PuIn2NiO8 (No. 12) was studied in r2SCAN+U, where its electron effective mass equals 1.50 m_0.
BaV2O8Se (No. 62) was studied in r²SCAN, where its electron effective mass equals 2.60 m_0.
AlInSr3O6 (No. 167) was studied in r²SCAN, where its electron effective mass equals 0.41 m_0.
Within r2SCAN+U, Mo2YLaO8 (No. 82) is found to have an electron effective mass of 7.00 m_0.